Crystal	System	Theory	Remark	Mean F-Ir ICOHP (added F bonded to 2 Ir) [eV]	Mean F-Ir bond order ICOBI (added F bonded to 2 Ir)
F/Ir(100) with 20.4 F atoms nm⁻² adsorbed on the originally clean surface	1.18 nm² surface cell	r2SCAN+rVV10	a rebuilt layer, which a real surface needn't reach; from a provisional projection	-2.34	0.26